DFT results

According to DFT (PBE), a neutral missing carbon atom (v$_{C}$) in ordered Hf$_{0.5}$Ti$_{0.5}$C (space group R$\bar{3}$m, #166) (28-atom cell, from the pure elements) has a formation enthalpy of 0.9 eV.
At the PET-OMat-S (machine-learned potential) level, a neutral Si vacancy in seifertite (SiO2) (space group Pbcn) (24-atom cell, Si-rich) shows a formation enthalpy of 12.9 eV.
At the DFT (PBEsol) level, a neutral missing boron atom (v$_{B}$) (3-fold site) in Ta$_3$B$_4$ (space group Immm, #71) (35-atom cell, B-rich) shows a formation enthalpy of 1.0 eV.
According to PET-OMat-S (machine-learned potential), a neutral missing arsenic atom (v$_{As}$) in ThCr2Si2-type BaPd$_2$As$_2$ (25-atom cell, from the pure elements) has a formation enthalpy of 0.8 eV.
According to PET-OMat-S (machine-learned potential), a neutral Ge vacancy (next to 2 Ge and 2 Sn) in SnSi3Ge4 (space group Pm) (32-atom cell, from the pure elements) has a formation enthalpy of 1.0 eV.
At the MACE-MPA-0 (machine-learned potential) level, a neutral missing zinc atom (v$_{Zn}$) (site 2 of 4) in ordered Mg$_{0.125}$Zn$_{0.875}$O (space group Amm2, #38) (32-atom cell, from the pure elements) shows a formation enthalpy of 4.6 eV.
According to MACE-MPA-0 (machine-learned potential), a neutral missing aluminum atom (v$_{Al}$) (site 4 of 5) in NbWAl$_{10}$ (space group P312, #149) (36-atom cell, from the pure elements) has a formation enthalpy of 1.5 eV.
At the DFT-LDA level, a neutral Se interstitial in Cu2ZnGeSe4 (space group I-4) (32-atom cell, from the pure elements) shows a formation enthalpy of 2.3 eV.